Computed values

formula & space group & functional & remark & E$_{mix}$ (ref. InSb$_{2}$O$_{4}$Br and InSb$_{2}$O$_{4}$Cl, both P4/mmm) [meV/atom] \\
\hline
In$_{2}$Sb$_{4}$O$_{8}$BrCl & #139 & DFT-LDA & doubtful: it includes the strain energy of another functional's geometry & 2.038 \\